Simulation summary

CCSD(T) with measured sublimation enthalpies gives the reaction Pt(CH2CHCH2)2(g) + 1/2 O2(g) → Pt(s) + 2 CH2CCH2(g) + H2O(g) a reaction enthalpy at 298 K of -0.91 eV.

ωB97M(2) with measured sublimation enthalpies predicts that deposition of solid Mo from gaseous Mo(C<sub>6</sub>H<sub>6</sub>)<sub>2</sub> and O<sub>3</sub> by Mo(C<sub>6</sub>H<sub>6</sub>)<sub>2</sub> + 10 O<sub>3</sub> → Mo + 12 CO<sub>2</sub> + 6 H<sub>2</sub>O, with all other species gaseous (remark: the same calculation in ωB97M-V missed its lab check) has a reaction enthalpy at 298 K of -84.38 eV.

ωB97M(2) with measured sublimation enthalpies predicts that the reaction IrH(PF<sub>3</sub>)<sub>4</sub>(g) + 4 N<sub>2</sub>O(g) → Ir(s) + 4 POF<sub>3</sub>(g) + 1/2 H<sub>2</sub>(g) + 4 N<sub>2</sub>(g) (remark: the same calculation in ωB97M-V missed its lab check) has a reaction enthalpy at 298 K of -12.29 eV.

ωB97M-V with measured sublimation enthalpies gives the reaction Ru(hfac)2(CO)2(g) + CH3CH(CH3)OH(g) → Ru(s) + 2 Hhfac(g) + CH3C(CH3)O(g) + 2 CO(g) (Hhfac: hexafluoroacetylacetone (enol), hfac: hexafluoroacetylacetonate) (remark: this method missed its lab check) a reaction enthalpy at 298 K of 1.55 eV.

ωB97M(2) with measured sublimation enthalpies gives the reaction Al(CH3)3(g) + 1/3 [CuCl]3(g) → Cu(s) + Al(CH3)2Cl(g) + CH3(g) (remark: the same calculation in ωB97M-V missed its lab check) a reaction enthalpy at 298 K of 0.65 eV.

CCSD(T) with measured sublimation enthalpies gives the reaction NiCp2(g) + CH3CH(CH3)OH(g) → Ni(s) + 2 CpH(g) + CH3C(CH3)O(g) a reaction enthalpy at 298 K of 0.50 eV.

CCSD(T) with measured sublimation enthalpies and rev-vdW-DF2's formation energy of the solid predicts that the reaction Ni(tmeda)Cl2(g) + 3 Al(CH3)3(g) → NiAl(s) + 2 Al(CH3)2Cl(g) + tmeda(g) + 5 CH3(g) (tmeda: tetramethylethylenediamine) has a reaction enthalpy at 298 K of 6.19 eV.

ωB97M(2) with measured sublimation enthalpies gives the reaction W(C6H6)2(g) + 6 (CH3)2NNH2(g) → W(s) + 6 CH3NCH2(g) + 6 HCN(g) + 6 CH4(g) (remark: the same calculation in ωB97M-V missed its lab check) a reaction enthalpy at 298 K of 0.34 eV.

ωB97M(2) with measured sublimation enthalpies and rev-vdW-DF2's formation energy of the solid gives the reaction MoCl4(g) + 10/3 SiH3N(CH3)2(g) → MoSi2(s) + 4/3 SiCl3N(CH3)2(g) + 2 CH3NCH2(g) + 6 H2(g) (remark: the same calculation in ωB97M-V missed its lab check) a reaction enthalpy at 298 K of -2.95 eV.

CCSD(T) with measured sublimation enthalpies and rev-vdW-DF2's formation energy of the solid gives the reaction Sc(N(CH3)2)3(g) + 3 [Al(CH3)2Cl]2(g) + 3 H2(g) → Al3Sc(s) + 3 Al(CH3)Cl2(g) + 3 HCN(g) + 12 CH4(g) a reaction enthalpy at 298 K of 0.77 eV.

ωB97M(2) with measured sublimation enthalpies predicts that the reaction Co(iPr-amd)2(g) + 12 H2O2(g) → Co(s) + 12 CO2(g) + 4 HCN(g) + 27 H2(g) (iPr-amd: N,N'-diisopropylacetamidinate) (remark: the same calculation in ωB97M-V missed its lab check) has a reaction enthalpy at 298 K of -25.05 eV.